1. strontium iron oxide (Sr3Fe2O5) in Cmmm: HSE06 fit to orders, Monte Carlo (remark: classical, and 306 K with the quantum factor) Néel point from a fit to magnetic orders with the HSE06 hybrid functional 204 K